1. Ba8Bi5At (I-4): r2SCAN+rVV10 Vzz(At) 5.67 ×10²¹ V/m², asymmetry parameter η of the At EFG tensor 0.00
2. Sr4CrRuO8 (Cmmm): r2SCAN+U calculated E_gap 0.9 eV
3. ScCoRu (Imma): DFT (r2SCAN) (remark: metallic, and in good metals electrons carry most of the heat) bulk-to-shear modulus ratio 2.97, longitudinal speed of sound 5.52 km/s, S-wave velocity VS 2.66 km/s, Debye velocity 2.99 km/s, Debye temperature θD 360 K, theoretical minimum κL 0.99 W/m·K
4. Nd4Ge3S12 (R3c): DFT (r2SCAN) (remark: 4f levels left out) E_hull 0.0 meV per atom, crystallographic density Dx 4.49 g/cm³; vs expt.: density 4.606 g/cm³ (trigonal, calculated from X-ray cell)
5. MgAu2Al (P63/mmc): DFT (r2SCAN) density of states at the Fermi level 0.21 per eV per atom
6. LaMg2Ge (P4/mmm): DFT (r2SCAN) modulus of the magnesium nuclear quadrupole coupling e²Qq/h 5.06 MHz, highest nuclear quadrupole resonance frequency of magnesium 1.50 MHz, Vzz(Ge) 15.3 ×10²¹ V/m², asymmetry parameter η of the Ge EFG tensor 0.00, modulus of the germanium nuclear quadrupole coupling e²Qq/h 72.3 MHz, highest nuclear quadrupole resonance frequency of germanium 12.1 MHz
7. Ba3Ti2O7 (Fmm2): DFT (r2SCAN) Ba 5p electron count per atom (filled states) 5.9, Ba 5p-band center vs. VBM (occupied states) -10.39 eV, Ti 3d electron count per atom (filled states) 2.0, Ti 3d-band center vs. VBM (occupied states) -2.72 eV, O 2p electron count per atom (filled states) 5.1, O 2p-band center vs. VBM (occupied states) -1.76 eV
8. V2FePtN (P4/mmm): DFT (r2SCAN) unscreened Drude ħω_p 4.61 eV, lowest unscreened intraband plasma energy over electric-field directions 4.51 eV, first (lowest) plasmon energy 11.32 eV, plasmonic quality factor −ε1/ε2 at 633 nm 0.16, fraction of incident sunlight absorbed by an opaque specimen 38 %, T_lum (film thickness 10 nm) 21 %
9. LaCuTe2 (P-421m): r2SCAN+SOC valence-band spin-splitting energy 41 meV, energy separation of the spin-split conduction bands 0.00 meV, conduction-band spin-splitting constant α 0.06 eV Å
10. Ca2Ni3RuAs4 (P-4m2): DFT (r2SCAN) Vzz(Ca) -0.29 ×10²¹ V/m², asymmetry parameter η of the Ca EFG tensor 0.59, modulus of the calcium nuclear quadrupole coupling e²Qq/h 0.282 MHz, highest nuclear quadrupole resonance frequency of calcium 0.058 MHz, Vzz(Ru) -3.92 ×10²¹ V/m², asymmetry parameter η of the Ru EFG tensor 0.00
11. BiFeIrO6 (P-31c): r2SCAN+U mean Bader charge on bismuth atoms 2.36 e, mean Bader charge on iron atoms 1.95 e, mean Bader charge on iridium atoms 1.96 e, mean Bader charge on oxygen atoms -1.04 e
12. Ba3ScNp2O9 (Cm): r2SCAN+U magnetization M 0.0 μB/atom
13. K2NiO2 (I4/mmm): r2SCAN+U average Bader volume per K atom 20.3 Å3, average Bader volume per Ni atom 21.2 Å3, average Bader volume per O atom 18.3 Å3
14. Hg4I (C2/m): r2SCAN+rVV10 mean Bader charge on mercury atoms 0.10 e, mean Bader charge on iodine atoms -0.41 e
15. ZrRhSn (P-62c): DFT (r2SCAN) first-neighbor distance r(Rh–Sn) 2.69 Å, first-neighbor distance r(Zr–Rh) 2.82 Å
16. Ca2Mg3Sn4 (Cmce): DFT (r2SCAN) density of states at the Fermi level 0.57 per eV per atom
17. Ga2Te3 (Cm): r2SCAN+rVV10 crystallographic density Dx 5.55 g/cm³; vs expt.: Ga2Te3 (sphalerite, F-43m): density 5.75 g/cm³
18. CrCoAl5 (P4/mmm): DFT (r2SCAN) magnetic moment on the chromium atom 3.16 Bohr magnetons, magnetic moment on the cobalt atom 0.36 Bohr magnetons
19. LiCa2YSe4 (P2/m): r2SCAN+SOC SOC-induced split-off energy of the valence band 0.39 eV, valence-band spin-splitting energy 0.00 meV, valence-band spin-splitting strength αv 0.00 eV Å, energy separation of the spin-split conduction bands 0.00 meV, conduction-band spin-splitting constant α 0.00 eV Å
20. ScPt2Si (Cmcm): DFT (r2SCAN) bulk modulus 189 GPa
21. AgIn4GaSe8 (P-42m): r2SCAN+rVV10 G 15.6 GPa, tensile modulus 40.5 GPa, Poisson's ratio 0.30, crystallographic density Dx 5.44 g/cm³, bulk modulus under hydrostatic loading 33.5 GPa, universal anisotropy factor AU 0.88
22. TaV2Sn (P4/mmm): DFT (r2SCAN) volume-normalized absorption cross section of a small nanosphere in water (400–700 nm) 11 μm²/μm³, volume-normalized absorption cross section of a small nanosphere in water (700–1350 nm) 3.7 μm²/μm³
23. Ba2Pd2Zn (C2/c): DFT (r2SCAN) Im ε_inter at ħω = 0.5 eV 53, Im ε_inter at ħω = 0.75 eV 36, Im ε_inter at ħω = 1 eV 26, Im ε_inter at ħω = 1.25 eV 19, Im ε_inter at ħω = 1.5 eV 18, Im ε_inter at ħω = 2 eV 12
24. Mg2UMoO6 (R3): r2SCAN+U cell volume per atom 12 Å³/atom
25. TaNbMo (Fmm2): DFT (r2SCAN) Im ε_inter at ħω = 3 eV 18, Im ε_inter at ħω = 5 eV 19
26. Sr2RuZn6 (P-3m1): DFT (r2SCAN) density of states at the Fermi level 0.48 per eV per atom
27. ZrZnGa (Pnma): DFT (r2SCAN) optical reflectivity R at 450 nm 46 %, optical reflectivity R at 550 nm 48 %, optical reflectivity R at 633 nm 49 %, optical reflectivity R at 650 nm 49 %
28. La2RuIr3Ge4 (P-4m2): DFT (r2SCAN) Im ε_inter at ħω = 3 eV 12, Im ε_inter at ħω = 5 eV 9.4
29. ordered Rb1.5K0.5S (P-4m2): r2SCAN+rVV10 shifted to the HSE06 gap direct absorption onset at α = 1 μm⁻¹ 3.42 eV, calculated E_onset − Eg 0.43 eV, direct absorption onset at α = 10 μm⁻¹ 3.94 eV, optical absorption coefficient for vertical transitions at a wavelength of 589 nm 0.00 per μm, maximum theoretical PV efficiency for a 0.5-micrometer-thick absorber (direct absorption only) 1.4 %
30. Na3USe4 (Cmmm): r2SCAN+rVV10 first-neighbor distance r(U–Se) 2.67 Å, first-neighbor distance r(Na–Se) 2.90 Å
31. Ti2NbMo (F-43m): DFT (r2SCAN) Ti 3d electron count per atom (filled states) 2.8, barycentre of the filled part of the Ti 3d band referenced to the Fermi energy -1.36 eV, Nb 4d electron count per atom (filled states) 4.4, barycentre of the filled part of the Nb 4d band referenced to the Fermi energy -1.76 eV, Mo 4d electron count per atom (filled states) 5.4, barycentre of the filled part of the Mo 4d band referenced to the Fermi energy -1.77 eV
32. SrSiN2 (I-42d): DFT (r2SCAN) electron density-of-states effective mass 4.8 m_0, conduction-band effective DOS at 300 K 2.6e+20 cm⁻³, energy of the next conduction band above the lowest one 0.20 eV, hole effective mass mh* 1.4 m_0, hole density-of-states effective mass 3.0 m_0, VB effective density of states at 300 K 1.3e+20 cm⁻³